First-principles data

| crystal | symmetry | system | theory | remark | result |
|---|---|---|---|---|---|
| a-InGaZnO4 (low density, 5.24 g/cc) | - | O atom (bonded to 3 In; to 4 In without the defect; 3.52 Å from the defect) at an O vacancy (charge +2; the missing O was bonded to 3 In and 1 Zn; nearest metals In at 2.4 Å, In at 2.6 Å, Zn at 2.8 Å, In at 3.2 Å and Zn at 3.3 Å) | HSE06 on r²SCAN geometries | such values missed their lab check; a learned potential made the glass; includes a lasting rearrangement of the glass; the sign means little, as η is near 1 | quadrupole coupling C_Q of ¹⁷O -4.17 MHz |
| gaseous CF2Cl | - | name: chlorodifluoromethyl radical | ωB97M-V//ωB97X-D3(BJ) | not checked against measurements | vertical ionization energy 9.90 eV; vertical electron affinity 0.62 eV; anion vertical detachment energy 3.59 eV |
| thermal ALD of Ir on Ir(211) from Ir(CH2CHCHCH2)Cp, then NH3 | - | doses: 10 Pa for 2 s then 100 Pa for 10 s, with 5 s purges | a mean-field microkinetic model on r²SCAN+rVV10//rev-vdW-DF2 (worse than guessing on published processes) | this model missed its lab check; every site acts as a step edge in the model; the precursor already loosens a ligand as it lands; the model has no sink for the precursor's carbon, so any that stays limits growth; no growth of Ir, with solid C favoured; that may be false, as this functional puts deposition too far uphill; not yet steady; a gap in growth may be false, as a full layer can jam in the model | net Ir growth per cycle (300 °C) 0.016 atoms/nm² |
| amorphous In-Ga mixed oxide with a molar In-to-Ga ratio of 3:1 | - | O atom (bonded to 2 In and 1 Ga; 3.58 Å from the defect) at interstitial H (charge -1; as a hydroxyl; nearest metals In at 2.6 Å, In at 2.8 Å, In at 2.8 Å, In at 2.9 Å and Ga at 3.0 Å) | HSE06 on r²SCAN geometries | such values missed their lab check; a learned potential made the glass; the structure isn't a minimum in HSE06; it may ionize in a larger cell; metals trap two of the electrons, and in HSE06 such forms are almost never as stable as charge +1; includes a lasting rearrangement of the glass | quadrupole coupling C_Q of ¹⁷O 5.57 MHz |
| diamond cubic Si | Fd-3m | As on Si's site next to Zn on Si's site, charge +1, spin 1, about C3v symmetry, nucleus: As with 3 Si at 2.39 Å and 1 Zn at 2.44 Å, part of the defect, 2.44 Å from the atom with the most spin | HSE | the ground state is unsure; probably depends on the cell's size | quadrupole coupling eQVzz/h of ⁷⁵As -104 MHz; field-gradient asymmetry η 0.00; net spin on the atom (in its Voronoi cell) 0.009 electrons; net s spin on the atom (in its PAW sphere) -0.002 electrons; net p spin on the atom (in its PAW sphere) 0.002 electrons; net d spin on the atom (in its PAW sphere) 0.002 electrons |
| α-quartz SiO2 | P3221 | F on O's site, net spin 1 μB at charge 0 and 0 μB at charge -1, in a metastable form at charge -1 | r²SCAN | one charge is never the lowest (negative U); such barriers missed their lab check, and real ones can be far lower | classical capture barrier from the configuration-coordinate curves (electron capture at charge 0) 0.00 eV; Marcus capture barrier (electron capture at charge 0) 0.00 eV; Marcus capture barrier (hole capture at charge -1) 2.23 eV |
| oxygen interstitial defect in a-In-Zn-O, In/Zn = 1/1 | - | at a site where it rests at charge 0 as a peroxide ion, with O bonded to Zn at 2.16 Å, In at 2.18 Å, In at 2.30 Å, and O bonded to Zn at 2.16 Å, In at 2.16 Å, In at 2.39 Å | DD-PBE0 | a learned potential made the glass; not checked against measurements, and a related check on crystals missed; one site in one model | transition level below conduction band (0/-2) 0.99 eV; transition level above valence band (0/-2) 1.74 eV |
| gaseous GaF2Cl | - | name: chlorodifluorogallium | CCSD(T)//ωB97X-D3(BJ) | - | vertical ionization energy 12.91 eV |
| F-43m SiGe host with thallium incorporated at 3.12% of the silicon lattice positions (7.3×10²⁰ cm⁻³) | - | periodically doped ordered alloy, neutral impurities, r2SCAN cell parameters from before doping, excluding SOC | r²SCAN | the same calculation in HSE06 missed its lab check | optical effective mass (undoped host with as many holes in rigid bands) 0.317 m_e; unscreened plasma energy (undoped host with as many holes in rigid bands) 1.78 eV |
| amorphous TiO2 surface bearing 4.1 OH groups per nm² | - | reaction O-H* + HfCl4 → O-HfCl3* + HCl at a full inhibitor layer of trimethoxy(propyl)silane (bound by Si(nPr)(OMe)3 + H* → SiC5H13O2* + CH4O; 2.0 per nm²), less one molecule per cell,, in-plane cell area 1.46 nm², pressure of the gas 10 Pa | transition-state theory on HSE06-D3(BJ)//r²SCAN+rVV10 | not checked against measurements; an unconfirmed saddle; one patch of a glass that a learned potential made; with estimated vibrations | Arrhenius activation energy of the reaction from the adsorbed state (250 °C) 0.71 eV; log10 of the rate constant of the reaction from the adsorbed state in s⁻¹ (250 °C) 6.3; log10 of the reverse rate constant in s⁻¹ (250 °C) 12.1; log10 of the reaction probability per collision (250 °C) 0.0 |
| the reaction cyclo[CH(SiI)CHCHCHCH]* → (Cp)* + SiI* on Sc/Si-terminated ScSi(010) (axes c < a < b) | - | - | rev-vdW-DF2 | this method missed its lab check; the path may rise further; a lower path, on which other bonds change too, may exist; the barrier may be far too high, as the path may not begin at the reactant's lowest pose; only an estimate, as no saddle converged | activation barrier from the adsorbed reactant 0.79 eV |
| wurtzite AlN with Sc on 50% of the cation sites, with the dopants confined to every second basal plane | - | stress-free, Al24Sc24N48 cell, uniform polarization reversal through the layered hexagonal structure | GGA-PBEsol | the same calculation in r2SCAN+rVV10 missed its lab check; real films switch at far lower fields | intrinsic coercive field from the path's steepest slope (forward) 8.1 MV/cm; intrinsic coercive field from the path's steepest slope (backward) 8.1 MV/cm |